First-principles data

Task: estimate the DFT (PBE) result for the (111) face of ceria (CeO₂) in #225 (9.5 Å thick film).
Answer: conduction band minimum below the vacuum level 4.49 eV
Experimentally, CeO2 (Fm-3m) has an electron affinity of 4 eV (from conduction band minimum versus vacuum).

Task: estimate the DFT (PBE) result for the (010) surface of InGa2AlP4 in Cm (5.9 Å film).
Answer: conduction band minimum below the vacuum level 4.85 eV

Q: What does HSE06 hybrid DFT give for a (001)-cut slab of Sc₂SnO₅ (slab thickness of about 10 Å, surface indexed in the ordered cell)?
A: The conduction band minimum below the vacuum level is 1.66 eV.

Task: estimate the HSE06@PBE result for monoclinic BaS₂ (010) in #15 (4.8 Å thick film).
Answer: conduction band minimum below the vacuum level 2.92 eV